When the initial uptake of tricarbonyl(trimethylenemethane)ruthenium after the inhibitor trimethoxy(propyl)silane (100 Pa; a full layer wherever it stays) on H-terminated Si(100)-(2×1) (one H per dimer atom) vs. a-SiO2 (4.1 OH/nm²) (precursor partial pressure 10 Pa) is calculated with transition-state theory on r2SCAN+rVV10 (no better than guessing on published processes) (remark: this method missed its lab check on sticking probabilities; first steps on ideal surfaces, not a film's selectivity; one patch of a glass that a learned potential made; the limits are for a further step that takes 1 s or no time; the reference surface relaxed to a lower form; the slab has a lower form; this approach missed its lab check on selectivity; uptake on H-terminated Si is rough), the log10 relative uptake rate (H-terminated Si vs. SiO2, 250 °C, lower limit) is -7.7, the log10 relative uptake rate (H-terminated Si vs. SiO2, 350 °C, lower limit) is -6.6, the log10 uptake rate ratio (H-terminated Si/SiO2, 250 °C, upper bound) is -6.2 and the log10 uptake rate ratio (H-terminated Si/SiO2, 350 °C, upper bound) is -3.3.